DFT results

Formula & Space group & Method & Formation energy referenced to the P4/mmm phases of Nb₃Mo and Nb₃W [meV/atom] \\
\hline
Nb6MoW & Cmmm & SevenNet-l3i5 (machine-learned potential) & 2.892 \\